Formula, System, Theory, Remark, ∠Si–H–Zr [°]
zircon (ZrSiO4), "hydrogen interstitial complexed with an oxygen vacancy defect, charge +1, Cs symmetry, atom: the defect's H, with 1 Si and 1 Zr as neighbours", DFT-r2SCAN, the H fills the vacancy, 160